Simulation summary

Formula  Symmetry  Case  Method  Remark  Result
Pd₂Si  P31m  cobalt-on-silicon substitution (site 2 of 2), 1 of 9 replaced  DFT (PBEsol)  -  density of electronic states g(E) within roughly 0.4 eV on either side of the Fermi level 0.391 states/eV per atom; near-EF spin polarization -24.19 %; net magnetic moment of the simulation cell (spin only) 2.945 μ_B; highest spin magnetic moment among all atomic sites 2.027 μ_B
GaAgSc  P-62m  -  DFT (PBEsol)  -  volume 18 Å3/atom
Pt₂Si₃  P6₃/mmc  -  WC  -  density of electronic states g(E) within roughly 0.4 eV on either side of the Fermi level 0.288 states/eV per atom
TiSe₂  -  (001)-oriented film, approx. thickness 8 Å, Te instead of the outermost Se  WC  -  work function φ 4.9 eV
Ca5MnP4  Cm  -  r2SCAN+rVV10  not the ground state; doubtful  reciprocal of the direction-averaged inverse hole effective mass 0.496 m_e
Mg₂BaAs₂O₈  R-3  neutral xenon interstitial defect, simulation box of 52 atoms  DFT (PBEsol)  doubtful: the cell isn't fully relaxed  calculated widest gap in the density of states around EF 2.817 eV; calculated highest occupied to lowest unoccupied eigenvalue gap 2.817 eV
In₂Ni  Fddd  (010) face, 4.7 Å thick layer  DFT-LDA  doubtful: the k-mesh, or the interpolation on it, may be too coarse  work function φ 4.2 eV
D022 Pd₃Ta  -  rhenium-on-palladium substitution (site 2 of 2), 3.7% Re doping  r2SCAN-L  -  density of electronic states g(E) within roughly 0.4 eV on either side of the Fermi level 0.499 states/eV per atom
Mg₂SSe  Pmmn  (010) face, 10.6 Å thick layer  DFT (PBEsol)  -  avg. NN distance rNN 2.597 Å; film thickness measured between the outermost atomic centers 8.330 Å; shortest interatomic contact 2.522 Å
Fr2PtH2  I4/mmm  Pd substituting for Pt, 1 in 5  PET-MAD-S 1.6+D3(BJ) (machine-learned potential)  -  substitution energy 0.5 eV
LiTcF6  Fm-3m  neutral Tc-on-Li antisite, 32-atom cell  DFT (PBEsol)  doubtful: the average over energy may be far from the value at the Fermi level itself, and can even change the other way  density of electronic states g(E) within roughly 0.4 eV on either side of the Fermi level 0.921 states/eV per atom
Sn₆Cu₅Au  P-3m1  -  PBEsol+D3(BJ)  -  density of electronic states g(E) within roughly 0.4 eV on either side of the Fermi level 0.310 states/eV per atom
TaY₃O₇  Cmcm  hafnium-on-yttrium substitution (8-fold site), 1 of 12 replaced  r2SCAN meta-GGA  -  a 7.366 Å; b-axis lattice constant 10.48 Å; unit-cell parameter c 7.411 Å; average bond length at the dopant site (8 nearest neighbors) 2.308 Å; volumetric strain based on volume per atom -1.367 %
AlGa₃Cu₄O₈  P-3m1  nitrogen-on-oxygen substitution (site 1 of 4), 3.12% N doping  DFT (PBEsol)  -  net magnetic moment of the simulation cell (spin only) 1 μ_B; highest spin magnetic moment among all atomic sites 0.144 μ_B
zinc blende BeS  F-43m  tellurium-on-beryllium substitution, 1 of 27 replaced  rev-vdW-DF2  doubtful: it includes the strain energy of another functional's geometry  substitution energy 6.5 eV
SnPb₄Se₂Te₃  Imm2  (010) face, 6.3 Å thick layer  r2SCAN meta-GGA  -  calculated Eg 1.3 eV
SnSi₁₁  Pm  boron-on-silicon substitution (site 6 of 11), 1 of 22 replaced  TPSS  -  calculated highest occupied to lowest unoccupied eigenvalue gap 0.000 eV
Ni2Ge  P63/mmc  Bi substituting for Ge, 1 in 12  DFT (PBEsol)  -  density of electronic states g(E) within roughly 0.4 eV on either side of the Fermi level 0.590 states/eV per atom
Cs3Rb2CuBi2  R-3m  -  r2SCAN meta-GGA  -  CBM effective mass 0.18 m_e
Ge₁₁SiC₄  Pm  nitrogen-on-carbon substitution (site 1 of 4), 1 of 8 replaced  vdW-DF-C09  doubtful: it includes the strain energy of another functional's geometry  substitution energy -0.7 eV
Rb₃TeF  Pm-3m  -  HSE06 hybrid DFT  -  calculated Eg 3.0 eV
tetragonal WBaO₄  -  bismuth-on-tungsten substitution, 1 of 4 replaced  r2SCAN+rVV10  -  net magnetic moment of the simulation cell (spin only) 1 μ_B; highest spin magnetic moment among all atomic sites 0.263 μ_B
Al₆PAs₅  C2  neutral arsenic vacancy defect (site 3 of 3), simulation box of 48 atoms  DD-r2SCANH  doubtful  calculated widest gap in the density of states around EF 0.931 eV
Fe₉Y₂La  R-3m  neutral iron on the yttrium site, relative to the pure elements, supercell of 36 atoms  WC  doubtful: it includes the strain energy of another functional's geometry  defect formation energy 0.9 eV
HgCa₂Br₆  C2/m  neutral interstitial bromine, relative to the pure elements, supercell of 27 atoms  PET-OMat-S+D3(BJ) (machine-learned potential)  -  defect formation energy 0.8 eV
GaInTe₃  C2  (100) face, 12.8 Å thick layer  HSE06 hybrid DFT  -  calculated Eg 0.7 eV
Sn₂FeNb₆  P31m  cadmium-on-tin substitution, 1 of 6 replaced  mBEEF  -  density of electronic states g(E) within roughly 0.4 eV on either side of the Fermi level 0.792 states/eV per atom
In₅N₂AsSb₂  Cm  (010) face, 6.0 Å thick layer  DFT (PBEsol)  -  E_vac − E_CBM 4.4 eV
NiZr₂AsP  P6₃/mmc  (11-20) face, 7.6 Å thick layer  r2SCAN meta-GGA  -  work function φ 4.0 eV
In₅NiRh₄  P4/mmm  (101) face, 9.2 Å thick layer  r2SCAN-L  -  calculated Eg 0.0 eV
Zr₃HfC₂  P-3m1  phosphorus-on-carbon substitution (next to 6 Zr), 1 of 12 replaced  r2SCAN meta-GGA  doubtful: the average over energy may be far from the value at the Fermi level itself, and can even change the other way  density of electronic states g(E) within roughly 0.4 eV on either side of the Fermi level 0.728 states/eV per atom
L12 Pd₃Fe  Pm-3m  lead-on-palladium substitution, 1 of 24 replaced  PET-OMat-S (machine-learned potential)  -  substitution energy 0.4 eV